Computed values

rhombohedral ZnAlSbTe in R3m, wavelength: 234
functional: HSE06 with independent particles
optical absorption coefficient at 234 nm (HSE06 bands): 145.88 per μm
ε_∞ (HSE06-IPA): 8.19